Calculated properties

Within r²SCAN, intermetallic Sc2Ga9Al (P4/mmm) is found to have a colour CIELAB (L*) of 91, a colour CIELAB (a*) of -1, a colour CIELAB (b*) of 1 and a colour CIELAB (C*) of 1.

Hf4RuCu (P4/mmm) was studied in r²SCAN, where its volume equals 18.6 Å³/atom.